Calculated properties

* AlZn<sub>3</sub>La<sub>2</sub> (Cm, no. 8): PBEsol volume 22 Å³ per atom
* Mg<sub>6</sub>SO<sub>3</sub>Se<sub>2</sub> (P1, no. 1), +3% biaxial strain in the (100) plane: DD-RSH-CAM calculated band gap 3.3 eV